{"formula": "Ag2CuTaSe4", "sg": "P-42m", "xc": "r2SCAN+rVV10", "density [g/cm³]": 6.08, "energy above competing phases [meV/atom]": 8, "cohesive energy [eV/atom]": 4.18}
{"formula": "hollandite KIr4O8", "sg": "C2/m", "xc": "r2SCAN", "density [g/cm³]": 9.56, "energy above competing phases [meV/atom]": 40, "cohesive energy [eV/atom]": 4.99, "states at Fermi level [per eV per atom]": 0.28}
{"formula": "PbFeO3", "sg": "P4mm", "xc": "r2SCAN+U", "density [g/cm³]": 7.95, "states at Fermi level [per eV per atom]": 0.35}
{"formula": "orthorhombic CeIr3Si2", "sg": "Imma, no. 74", "xc": "r2SCAN", "density [g/cm³]": 13.09, "states at Fermi level [per eV per atom]": 0.54}